Calculated properties

optB88-vdW//rev-vdW-DF2 gives the reaction Si2H6* → 2 SiH3* on Si-terminated C54-TiSi2(111) precovered with 4.4 CH3CH(CH3)O per nm² (slab area 1.36 × 10⁻¹⁴ cm² per cell) (remark: the same calculation in rev-vdW-DF2 missed its lab check on clean surfaces' barriers; the surface itself rearranges; the layer rearranges into a lower form than its reference; an adsorbed state may be short-lived; the layer has a lower arrangement that the search missed; counts from the reactant's rearranged layer; the top may be too high, as its layer is in a higher form than the reactant's; the search may have missed a lower arrangement of the layer; only an estimate, as no saddle converged) an activation barrier from the adsorbed reactant of 1.65 eV.
optB88-vdW//rev-vdW-DF2 gives the reaction CHCN* → CH* + CN* on Al-terminated RuAl(100) (remark: the same calculation in rev-vdW-DF2 missed its lab check) an activation barrier from the adsorbed reactant of 2.08 eV.
r2SCAN+rVV10//rev-vdW-DF2 predicts that COH(a) → CO(a) + H(a) on IrAl(110)-Al/Ir (remark: the same calculation in rev-vdW-DF2 missed its lab check; the saddle is mainly another motion than the bond's breaking) has an activation barrier from the adsorbed reactant of 0.82 eV.
optB88-vdW//rev-vdW-DF2 gives the reaction MoO2I2* → MoOI2* + O* on Mo(321) (remark: the same calculation in rev-vdW-DF2 missed its lab check; it probably has a faster way to split; further bonds break past the saddle) an activation barrier from the adsorbed reactant of 0.15 eV and an energy of the transition state relative to the gas-phase reactant of -6.74 eV.
RPBE//rev-vdW-DF2 gives CCC(C)O(a) → CCO(a) + C2(a) on the ruthenium (101̄1) surface an activation barrier from the adsorbed reactant of 0.64 eV.
rev-vdW-DF2 predicts that the reaction HF* → F* + H* on Si-terminated tetragonal MoSi2(112) precovered with 14.5 F per nm² (slab area 1.24 × 10⁻¹⁴ cm² per cell) (remark: this method missed its lab check on clean surfaces' barriers; the surface itself rearranges; an adsorbed state may be short-lived; the layer has a lower arrangement that the search missed; the layer rearranges into a higher form than its reference, and a lower one may exist; may include a further rebuilding of the surface) has an activation barrier from the adsorbed reactant of 0.93 eV.
r2SCAN+rVV10//rev-vdW-DF2 predicts that Co(CH₂CHCH)* → Co* + CH₂CHCH* on the Co/Si-terminated CoSi(100) surface (remark: the same calculation in rev-vdW-DF2 missed its lab check; the energy of spin polarization is rev-vdW-DF2's; may be too high, as its change with spin is borrowed; the slab's lower magnetic state isn't used) has an activation barrier from the adsorbed reactant of 1.61 eV.
RPBE//rev-vdW-DF2 gives dissociation of adsorbed CH₂NH into adsorbed CH₂N and an adsorbed H atom on Si-terminated MnP-type RhSi(011) (axes b < a < c) an activation barrier from the adsorbed reactant of 0.90 eV and an energy of the transition state relative to the gas-phase reactant of 0.10 eV.
optB88-vdW//rev-vdW-DF2 predicts that the splitting of surface-bound MoO₂(NH₃)Br into surface-bound MoO₂(NH₃) and one bromine adatom on the (001) face of beta-Mo₂N terminated by molybdenum and nitrogen (remark: the same calculation in rev-vdW-DF2 missed its lab check; the barrier may be too low, as DFT didn't follow the whole path) has an activation barrier from the adsorbed reactant of 0.30 eV.
rev-vdW-DF2 predicts that the reaction Si(CH3)3(OC(CF3)(CHC(CF3)(O)))* → hfac* + Si(CH3)3* on Cu(111) (hfac: hexafluoroacetylacetonate) (remark: this method missed its lab check) has an activation barrier from the adsorbed reactant of 1.43 eV and an energy of the transition state relative to the gas-phase reactant of 0.64 eV.
RPBE//rev-vdW-DF2 gives splitting of chemisorbed Ni(CH₂CHCH₂)₂ into adsorbed Ni(CH₂CHCH₂)(CH₂CCH₂) and a hydrogen adatom on Si-terminated NiSi₂(111) (remark: the barrier may be too low, as DFT didn't follow the whole path) an activation barrier from the adsorbed reactant of 1.41 eV and an energy of the transition state relative to the gas-phase reactant of -0.11 eV.
RPBE//rev-vdW-DF2 predicts that the reaction CH3N(C)CH2* → CH3N(C)CH* + H* on Co(0001) has an activation barrier from the adsorbed reactant of 0.64 eV.
optB88-vdW//rev-vdW-DF2 predicts that the dissociation of adsorbed SiH₃OH into adsorbed SiH₃ and OH on the Si-terminated Mo₃Si(110) surface (remark: the same calculation in rev-vdW-DF2 missed its lab check) has an activation barrier from the adsorbed reactant of 0.35 eV and an energy of the transition state relative to the gas-phase reactant of -1.08 eV.
rev-vdW-DF2 predicts that the reaction Ni(tmeda)Cl2* → Ni(CH3N(CH2)CH2CH2N(CH3)CH3)Cl2* + H* on Al/Ni-terminated NiAl(110) (tmeda: tetramethylethylenediamine) (remark: this method missed its lab check; the barrier may be too low, as DFT didn't follow the whole path) has an activation barrier from the adsorbed reactant of 1.34 eV and an energy of the transition state relative to the gas-phase reactant of -0.27 eV.
RPBE//rev-vdW-DF2 gives the reaction Ni(CH3CH(CH3)NC(CH3)NC(CH3)CH3)(iPr-amd)* → Ni(iPr-amd)* + CH3CH(CH3)NC(CH3)NC(CH3)CH3* on Ni-terminated δ-Ni2Si(100) (axes b < a < c) (iPr-amd: N,N'-diisopropylacetamidinate) an activation barrier from the adsorbed reactant of 0.10 eV.
RPBE//rev-vdW-DF2 gives SiHCH₃(ads) → SiCH₃(ads) + H(ads) on Si-terminated tetragonal WSi₂(112) (remark: the barrier may be too low, as DFT didn't follow the whole path) an activation barrier from the adsorbed reactant of 0.53 eV.